{"formula": "cubic PtAl", "sg": "#198", "case": "anti-site disordering, chemical long-range order 0.00 on a scale from 0 for random to 1 for ordered", "xc": "LDA on PBEsol geometries", "remark": "the lattice partly rebuilt itself on relaxing; a cell changed shape, which a film might not allow; not fully relaxed", "density of states at the Fermi level [states/(eV atom)]": 0.32, "energy above the perfect crystal [eV/atom]": 0.271}
{"formula": "a single Mg adatom at a B step (with a triangular microfacet) of Ir(111)", "xc": "transition-state theory on PBEsol with r²SCAN+rVV10's prefactor", "remark": "the same calculation in r2SCAN+rVV10 missed its lab check on barriers; only a scale, as the barrier is under 3 kT", "rate per path of hopping on the terrace (250 °C) [s⁻¹]": 1.9e+11, "rate per path of hopping on the terrace (400 °C) [s⁻¹]": 3.5e+11}
{"formula": "a-Ga-Zn-O (cation ratio Ga:Zn = 2:1)", "case": "O atom (neighbours Ga at 1.82 Å (which has 4 O), Ga at 1.86 Å (4 O), Zn at 1.96 Å (4 O); 3.9 Å from the defect) at an O vacancy with one H 2.3 Å away (charge -1; as H on metal; the missing O was bonded to 2 Ga and 1 Zn; the metals nearest to the vacant site are Zn at 1.2 Å, Ga at 1.7 Å, Ga at 2.5 Å, Ga at 3.0 Å and Ga at 3.1 Å)", "xc": "r2SCAN", "remark": "such values missed their lab check; a learned potential made the glass; metals trap two of the electrons", "quadrupole coupling C_Q of ¹⁷O [MHz]": 3.97, "field-gradient asymmetry η": 0.42}
{"formula": "clean C(100)-(2×1) surface of diamond, with symmetric dimers, after uptake of 7.9 Cl atoms/nm²", "case": "1.01 nm² surface cell", "xc": "HSE06//r²SCAN+rVV10", "remark": "r2SCAN+rVV10 missed its lab check on level shifts; r2SCAN+rVV10's magnetism here may be an artefact", "highest occupied level of the slab's upper half (relative to vacuum) [eV]": -7.08, "lowest unoccupied level of the slab's upper half (relative to vacuum) [eV]": -3.59}
{"formula": "α-cristobalite SiO2(101) with 4.9 single silanols per nm²", "case": "gain peak (mostly the O-H stretch of hydrogen-bonded OH bonded to Si; the lower in wavenumber of 2 such) in the infrared difference spectrum (after less before, reacting groups only, field normal to the surface, 20 cm-1 line width) of the step O-HfCl3* + glycol → O-HfCl2(OCH2CH2OH)* + HCl (earlier: HfCl4 binds at O-H and loses Cl as HCl), 1.6 nm² cell", "xc": "r²SCAN+rVV10", "remark": "not checked against measurements; the product may have lower forms", "infrared intensity gained (per cell, as that of one line of the same height) [km/mol]": 260}
{"formula": "In-Ga-Zn oxide (amorphous, 1:1:4 metal atomic ratio)", "case": "O atom (bonded to 4 Zn; 3.85 Å from the defect) at an O vacancy (charge 0; the missing O was bonded to 1 Ga and 2 Zn; nearest metals Ga at 1.5 Å, Zn at 1.7 Å, Zn at 2.2 Å, Zn at 3.1 Å and Zn at 3.2 Å)", "xc": "r2SCAN", "remark": "such values missed their lab check; a learned potential made the glass; the sign means little, as η is near 1", "quadrupole coupling C_Q of ¹⁷O [MHz]": 2.08, "field-gradient asymmetry η": 0.99}
{"formula": "interstitial-type O defect near the boundary of non-crystalline HfO2 on non-crystalline InGaZnO4", "case": "3.2 Å into the amorphous HfO2 from interface 2, bonded to 1 Hf + 1 O at charge +2, bonded to 1 Ga + 2 In + 1 Zn at charge -2, Fermi level at the VBM of amorphous InGaZnO4, against O2 molecules", "xc": "HSE06", "remark": "one site in one model; not converged with the cell's size; its depth differs with its charge; not checked against measurements", "formation energy (charge +2) [eV]": -1.37}
{"formula": "pristine Al(111)", "case": "O atom (in CO; bonded to C; O-C 1.21 Å) of the adsorbed product of the step Co(C5H5)(CO)* → Co(C5H5)* + CO* (earlier: CoCp(CO)2 dissociates at its bond to CO), θ = 0.91 nm⁻²", "xc": "r²SCAN+rVV10", "remark": "the product may have lower forms", "height above the adsorbate-free surface's top heavy atom [Å]": 2.6}